DFT results

compound  space group  case  method  result
HgSn2PbTe4  P2/m, No. 10  neutral Pb-on-Hg antisite, 32 atoms per supercell  r2SCAN  mean outward NN displacement Δr around the defect 0.061 Å; maximum displacement of a host atom from its unrelaxed position 0.126 Å
Lu2O2Se  P63/mmc, No. 194  (11-20) slab, 5.6 Å thick  r2SCAN  CBM depth below vacuum 2.81 eV
Mo3Rh  Pm-3n  -  HSE06  ΔH_f 0.04 eV atom⁻¹
Pd3Ca2Si  R-3m, No. 166  Ge-on-Si substitution, substituted fraction x = 1/4  PBEsol  substitutional energy 0.12 eV